Formula & Space group & Case & Functional & Result \\
\hline
CoNi₃Si₈ (cobalt nickel silicide) & Pmmm & manganese substituting for nickel (site 2 of 2), 1/6 substitution & PBEsol & unit-cell parameter a 3.774 angstrom; b-axis length 5.381 angstrom; c 7.556 angstrom; mean dopant–neighbour distance over the 8 closest atoms 2.304 angstrom; volume change per atom -0.048 % \\
epsilon-Cu3Sb & Pmmn & (100) surface, 6.4 Å film & MACE-MPA-0 (machine-learned potential) & surface energy per unit area 0.7 J/m^2 \\